Computed values

We ran r2SCAN+rVV10 on Sc2PuI6 in C2/m and found that its hole DOS effective mass is 1.5 m_e, its valence band effective density of states N_v at 300 K is 4.5e+19 cm^-3 and its splitting between the top valence band and the next same-spin band is 0.24 eV. When Sc3MoN4 in P2/c is calculated with r²SCAN, the mean net atomic charge of Sc from Bader analysis is 1.85 e, the mean net atomic charge of Mo from Bader analysis is 1.62 e and the mean net atomic charge of N from Bader analysis is -1.79 e.